Simulation summary

1. CsKRbIrH6 (F-43m): DFT-PBEsol (remark: doubtful: the cell and its end members may not have kept one structure) alloy formation enthalpy from the Fm-3m parent compounds Cs2RbIrH6 and K2RbIrH6 6.306 meV/atom